Simulation summary

GeCSi6 (R3) by PET-MAD-S 1.6 (machine-learned potential) → mixing enthalpy with respect to R-3 GeSi3 and R-3 CSi3 92.23 meV/atom